[DFT-r2SCAN] Co substituted for W at the coincidence interface of tetragonal WSi2(110) and the Si-terminated 3C-SiC(111) surface, most stable site, solute coverage 1 atom per 0.71 nm², 4:9 coincidence cell, 0.2° rotation, SiC strained -1.7% and -2.5% (remark: an idealized interface, with no sites tried inside the SiC): shortest Co-Si distance from the solute = 2.43 Å, shortest Co-W distance from the solute = 3.05 Å, net Bader charge of the Co solute = -0.42 e, Hirshfeld magnetic moment of the Co solute = 0.00 Bohr magnetons, site volume of the Co solute from Voronoi tessellation = 13.2 Å^3